According to HSE06 on r²SCAN geometries, an In atom (neighbours O at 2.05, 2.09, 2.16 and 2.21 Å; nearest metal Ga at 3.13 Å; 2.09 Å from the defect) at an O vacancy (charge +1; the missing O was bonded to 1 In, 1 Ga and 1 Zn; nearest metals Ga at 1.9 Å, In at 2.1 Å, Zn at 2.7 Å, Zn at 2.8 Å and Zn at 3.4 Å) in InGaZnO4 (amorphous, low density, 5.53 g/cm³) (remark: a learned potential made the glass; it may ionize in a larger cell; this form is never the stable one in HSE06) has a net s spin on the atom (in its PAW sphere) of 0.037 electrons, a net p spin on the atom (in its PAW sphere) of 0.023 electrons and a net d spin on the atom (in its PAW sphere) of 0.009 electrons.